Mg2Bi2S4BrCl in Cm was studied in DFT (r2SCAN), where its average distance from the Bi site to the atoms in its nearest-neighbour shell equals 2.747 Å.
Within r2SCAN+D3(BJ), Bi4O2S2TeSe in Cm is found to have an average distance from the Bi site to the atoms in its nearest-neighbour shell of 2.294 Å.